Task: estimate the r²SCAN result for Ba1 Ge7 P10 (P1, triclinic).
Answer: density 3.982 g/cm³, mean distance to the nearest neighbour 2.377 Å, lattice constant a 6.369 Å, lattice constant b 8.337 Å, lattice constant c 8.384 Å and mean distance from the Ge site to its 4 nearest neighbours 2.337 Å

Task: estimate the GGA-PBEsol result for Au2 Cr1 Pd6 (C2/m, monoclinic).
Answer: density 13.42 g/cm³, mean distance to the nearest neighbour 2.721 Å, lattice constant a 8.712 Å, lattice constant b 3.930 Å, lattice constant c 8.244 Å and β of the conventional cell 108.0 °